## α-cristobalite SiO2(101) slab bearing 4.9 single silanols (≡Si-OH) per square nanometer of surface, band of the Si-O stretch of OH bonded to Si (mixed with the bend of OH bonded to Si; motion of the slab's own bonds; 6 modes per cell) at the reacting site before the step Ru(chd)(CO)3 → Ru(chd)(CO)2* + CO (chd = 1,3-cyclohexadiene), 1.6 nm² cell
r2SCAN+rVV10 results
remark: such values missed their lab check in r2SCAN+rVV10
ω_harm (intensity-weighted mean): 916 cm⁻¹
harmonic frequency of the deuterated isotopologue (D replacing H): 884 cm⁻¹